DFT results

formula	symmetry	theory	result
C17H18OS2	Iba2	r²SCAN+rVV10	size of the S NMR quadrupolar coupling C_Q 44.4 MHz; highest ν_NQR(S) 23.5 MHz
Eu2BN2Cl	R-3m	r²SCAN	size of the B NMR quadrupolar coupling C_Q 3.46 MHz; highest ν_NQR(B) 1.73 MHz; main component V_zz of the EFG tensor at N -0.35 ×10²¹ V/m²; η of the EFG at N 0.00; size of the N NMR quadrupolar coupling C_Q 0.174 MHz; highest ν_NQR(N) 0.131 MHz
ordered Hf0.5Zr0.5N	R-3m	r²SCAN	size of the Zr NMR quadrupolar coupling C_Q 4.42 MHz; highest ν_NQR(Zr) 1.32 MHz; main component V_zz of the EFG tensor at N 0.01 ×10²¹ V/m²
Ga3Cu4Ca2Ge	P-4m2	r²SCAN	size of the Ge NMR quadrupolar coupling C_Q 37.4 MHz; highest ν_NQR(Ge) 6.24 MHz
TiCe2LiO6	P21/c	r²SCAN+U	size of the Ti NMR quadrupolar coupling C_Q 9.46 MHz; highest ν_NQR(Ti) 1.83 MHz
AlCa2Si2	Immm	r²SCAN	size of the Al NMR quadrupolar coupling C_Q 2.73 MHz; highest ν_NQR(Al) 0.799 MHz; main component V_zz of the EFG tensor at Si -3.09 ×10²¹ V/m²; η of the EFG at Si 0.80
Pd8AsS2	C2/m	r²SCAN	size of the S NMR quadrupolar coupling C_Q 3.08 MHz; highest ν_NQR(S) 1.75 MHz
C22H24Cl4Cu2N6S2	P-1	r²SCAN+rVV10	size of the S NMR quadrupolar coupling C_Q 40.9 MHz; highest ν_NQR(S) 22.2 MHz